Within r2SCAN+rVV10, Pb2Zn3S2Se3 [R3m, rhombohedral] is found to have a theoretical bandgap of 0.82 eV.
Within HSE, pyrite-type zinc diselenide [Pa-3, cubic] is found to have a theoretical bandgap of 1.68 eV.
Within HSE12, Ca2AsPS6 [R3, rhombohedral] (+1% (0001) biaxial strain) is found to have a theoretical bandgap of 3.76 eV.
Within PBEsol0+SOC, RbCdInF6 [P312, trigonal] is found to have a theoretical bandgap of 7.17 eV.
Within HSE, Mg2Zn3S5 [R3m, rhombohedral] (+3.38% [1-100]/[11-20] shear strain) is found to have a theoretical bandgap of 3.43 eV.
Within optB88-vdW, Tl2SnCd2Te4 [C2/m, monoclinic] is found to have a theoretical bandgap of 0.52 eV.
GaAl2As2Sb [I-4m2, tetragonal] (+2.25% strain along [100], no Poisson relaxation) was studied in GW (G₀W₀@PBEsol), where its theoretical bandgap equals 1.45 eV.
RbNaLi2Se2 [P4mm, tetragonal] (at the lattice parameters of RbNaLi2S2) was studied in optB88-vdW, where its theoretical bandgap equals 2.16 eV.